Task: estimate the r2SCAN result for a (0 1 0)-oriented surface of HfNb$_{2}$IrO$_{8}$ (No. 65) (10.2 Å thick film).
Answer: mean nearest-neighbor separation 1.986 Å, vertical distance between the film's topmost and bottommost nuclei 9.316 Å and shortest interatomic distance 1.898 Å

Task: estimate the r2SCAN result for a (3 1 1)-oriented surface of fluorite-type nickel disilicide (9.8 Å thick film).
Answer: mean nearest-neighbor separation 2.286 Å, vertical distance between the film's topmost and bottommost nuclei 8.747 Å and shortest interatomic distance 2.246 Å

Q: What does r2SCAN give for the (100) surface of VWRu (P4/nmm) (7.6 Å film)?
A: The mean nearest-neighbor separation is 2.470 Å, the vertical distance between the film's topmost and bottommost nuclei is 5.938 Å and the shortest interatomic distance is 2.293 Å.

Q: What does r2SCAN give for a (10-10)-oriented surface of ScPdGa (No. 189) (18.9 Å thick film)?
A: The mean nearest-neighbor separation is 2.665 Å, the vertical distance between the film's topmost and bottommost nuclei is 17.21 Å and the shortest interatomic distance is 2.586 Å.

Q: What does r2SCAN give for a (0 1 0)-oriented surface of Sc$_{2}$Pt$_{4}$AlSi (No. 38) (3.5 Å thick film)?
A: The mean nearest-neighbor separation is 2.485 Å, the vertical distance between the film's topmost and bottommost nuclei is 3.260 Å and the shortest interatomic distance is 2.447 Å.

Task: estimate the HSE06 result for a (0 1 0)-oriented surface of CaLa$_{2}$ZrO$_{6}$ (No. 14) (12.0 Å thick film).
Answer: mean nearest-neighbor separation 2.152 Å, vertical distance between the film's topmost and bottommost nuclei 10.72 Å and shortest interatomic distance 1.944 Å

Task: estimate the PBEsol result for a slab cut parallel to the (100) plane of BaAg$_{2}$Ge$_{2}$ (around 9 angstroms thick, outermost silver swapped out for gold).
Answer: mean nearest-neighbor separation 2.741 Å, out-of-plane distance between the outermost atoms 7.098 Å and distance from a substituted site to the nearest host atom in the film 2.582 Å

Task: estimate the r²SCAN+rVV10 result for a 2D slab of SnReS$_{4}$ (No. 51) (thickness of 2 layers).
Answer: mean nearest-neighbor separation 2.301 Å, out-of-plane distance between the outermost atoms 17.46 Å and average spacing between neighboring layers 8.129 Å

Task: estimate the HSE06 result for a (1 0 0)-oriented surface of RbBaBr$_{3}$ (No. 59) (9.8 Å thick film).
Answer: mean nearest-neighbor separation 3.189 Å, vertical distance between the film's topmost and bottommost nuclei 8.939 Å and shortest interatomic distance 3.119 Å

Q: What does r2SCAN give for a (1 1 0)-oriented surface of HfAu$_{2}$Zn (No. 225) (6.9 Å thick film)?
A: The mean nearest-neighbor separation is 2.785 Å, the vertical distance between the film's topmost and bottommost nuclei is 4.650 Å and the shortest interatomic distance is 2.739 Å.

Task: estimate the PBEsol result for the (110) surface of TiNb2Mn3 (P4/mmm) (8.5 Å film).
Answer: mean nearest-neighbor separation 2.527 Å, vertical distance between the film's topmost and bottommost nuclei 6.505 Å and shortest interatomic distance 2.473 Å

Q: What does PBEsol give for a (001) film of CsAuTe (about 14 Å thick, with K for the outermost Cs)?
A: The mean nearest-neighbor separation is 2.946 Å, the out-of-plane distance between the outermost atoms is 11.60 Å and the distance from a substituted site to the nearest host atom in the film is 3.518 Å.

Task: estimate the r2SCAN result for a (1 1 0)-oriented surface of ScHfCuGa (No. 216) (4.6 Å thick film).
Answer: mean nearest-neighbor separation 2.676 Å, vertical distance between the film's topmost and bottommost nuclei 2.953 Å and shortest interatomic distance 2.624 Å

Task: estimate the r2SCAN result for a (1 1 0)-oriented surface of Ru$_{2}$RhNi$_{2}$Al$_{5}$ (No. 99) (6.3 Å thick film).
Answer: mean nearest-neighbor separation 2.486 Å, vertical distance between the film's topmost and bottommost nuclei 4.288 Å and shortest interatomic distance 2.349 Å

Task: estimate the PBEsol result for a (1 0 0)-oriented surface of GdPd$_{2}$Si (No. 62) (7.3 Å thick film).
Answer: mean nearest-neighbor separation 2.543 Å, vertical distance between the film's topmost and bottommost nuclei 5.854 Å and shortest interatomic distance 2.402 Å

Q: What does HSE06 give for a (1 0 0)-oriented surface of Cu$_{2}$SiS$_{3}$ (No. 44) (10.9 Å thick film)?
A: The mean nearest-neighbor separation is 2.160 Å, the vertical distance between the film's topmost and bottommost nuclei is 9.799 Å and the shortest interatomic distance is 2.056 Å.

Q: What does r2SCAN give for a (1 1 0)-oriented surface of LiLuNiGe (No. 216) (8.7 Å thick film)?
A: The mean nearest-neighbor separation is 2.521 Å, the vertical distance between the film's topmost and bottommost nuclei is 9.738 Å and the shortest interatomic distance is 2.382 Å.

Q: What does PBEsol give for a (1 1 0)-oriented surface of MgHfPt$_{2}$Bi$_{2}$ (No. 122) (6.8 Å thick film)?
A: The mean nearest-neighbor separation is 2.710 Å, the vertical distance between the film's topmost and bottommost nuclei is 5.114 Å and the shortest interatomic distance is 2.586 Å.

Task: estimate the r2SCAN result for a (10-11)-oriented surface of Ag$_{5}$Al$_{2}$ (No. 166) (12.5 Å thick film).
Answer: mean nearest-neighbor separation 2.746 Å, vertical distance between the film's topmost and bottommost nuclei 12.37 Å and shortest interatomic distance 2.632 Å

Task: estimate the PBEsol result for the (110) SnPd₂Tb surface (Fm-3m) (9.5 Å film).
Answer: mean nearest-neighbor separation 2.787 Å, vertical distance between the film's topmost and bottommost nuclei 7.761 Å and shortest interatomic distance 2.769 Å

Q: What does r²SCAN+D3(BJ) give for a 2D slab of HfTaSe$_{2}$Te$_{2}$ (No. 12) (thickness of 2 layers)?
A: The mean nearest-neighbor separation is 2.681 Å, the out-of-plane distance between the outermost atoms is 9.797 Å and the average spacing between neighboring layers is 6.286 Å.

Q: What does PBEsol give for a (11-20)-oriented surface of IrCo$_{3}$Ni$_{2}$ (No. 156) (5.1 Å thick film)?
A: The mean nearest-neighbor separation is 2.376 Å, the vertical distance between the film's topmost and bottommost nuclei is 3.983 Å and the shortest interatomic distance is 2.332 Å.

Task: estimate the r2SCAN result for a (0 0 1)-oriented surface of FeB-type lanthanum monosilicide (No. 62) (6.0 Å thick film).
Answer: mean nearest-neighbor separation 2.711 Å, vertical distance between the film's topmost and bottommost nuclei 4.411 Å and shortest interatomic distance 2.475 Å

Task: estimate the PBEsol result for a slab cut parallel to the (10-10) plane of Ti$_{3}$Ni$_{3}$GeSi$_{2}$ (slab thickness of about 10 Å, indexed in the ordered cell, Si atoms nearest the surface replaced with Pb).
Answer: mean nearest-neighbor separation 2.427 Å, out-of-plane distance between the outermost atoms 10.24 Å and distance from a substituted site to the nearest host atom in the film 2.636 Å

Q: What does r2SCAN give for a (0 1 0)-oriented surface of Pt$_{5}$AgZn$_{6}$ (No. 65) (18.0 Å thick film)?
A: The mean nearest-neighbor separation is 2.644 Å, the vertical distance between the film's topmost and bottommost nuclei is 16.42 Å and the shortest interatomic distance is 2.581 Å.

Q: What does r2SCAN give for a (0 1 0)-oriented surface of Ca$_{2}$PF (No. 59) (10.6 Å thick film)?
A: The mean nearest-neighbor separation is 2.561 Å, the vertical distance between the film's topmost and bottommost nuclei is 8.778 Å and the shortest interatomic distance is 2.249 Å.

Task: estimate the PBEsol result for a (1 1 0)-oriented surface of WCrFeAl (No. 216) (6.2 Å thick film).
Answer: mean nearest-neighbor separation 2.468 Å, vertical distance between the film's topmost and bottommost nuclei 4.531 Å and shortest interatomic distance 2.417 Å

Q: What does PBEsol give for a slab cut parallel to the (100) plane of TaRu$_{2}$Ge (slab thickness of about 8 Å, indexed in the ordered cell, Ru atoms nearest the surface replaced with Os)?
A: The mean nearest-neighbor separation is 2.607 Å, the out-of-plane distance between the outermost atoms is 6.853 Å and the distance from a substituted site to the nearest host atom in the film is 2.566 Å.

Task: estimate the r2SCAN result for a (1 0 1)-oriented surface of NiAuSn$_{4}$ (No. 123) (7.4 Å thick film).
Answer: mean nearest-neighbor separation 2.714 Å, vertical distance between the film's topmost and bottommost nuclei 5.679 Å and shortest interatomic distance 2.607 Å

Task: estimate the r2SCAN result for a (1 0 0)-oriented surface of Pd$_{8}$SbSe$_{2}$ (No. 12) (20.9 Å thick film).
Answer: mean nearest-neighbor separation 2.582 Å, vertical distance between the film's topmost and bottommost nuclei 19.56 Å and shortest interatomic distance 2.463 Å

Q: What does PBEsol give for a (0 1 0)-oriented surface of strontium zinc oxide (No. 33) (10.8 Å thick film)?
A: The mean nearest-neighbor separation is 2.025 Å, the vertical distance between the film's topmost and bottommost nuclei is 9.250 Å and the shortest interatomic distance is 1.871 Å.

Q: What does r2SCAN give for the (001) surface of Sr2Au (Pnnm) (6.7 Å film)?
A: The mean nearest-neighbor separation is 3.075 Å, the vertical distance between the film's topmost and bottommost nuclei is 4.466 Å and the shortest interatomic distance is 3.058 Å.